PET-MAD corrected by r2SCAN, by classical dynamics at 300 K run on Ta3Ru5B2 (tantalum ruthenium boride) (space group P4/mbm), temperature: 1600 finished: linear thermal expansion coefficient at 300 K from molecular dynamics with a DFT-corrected potential = 6.8 ppm/°C
PET-MAD corrected by r2SCAN, by classical dynamics at 300 K run on zirconium disilicide (space group Cmcm), temperature: 1600 finished: linear thermal expansion coefficient at 300 K from molecular dynamics with a DFT-corrected potential = 10.2 ppm/°C
PET-MAD corrected by r2SCAN, by classical dynamics at 300 K run on intermetallic Ti6Ni7Ga16 (space group Fm-3m), temperature: 1200 finished: linear thermal expansion coefficient at 300 K from molecular dynamics with a DFT-corrected potential = 14.6 ppm/°C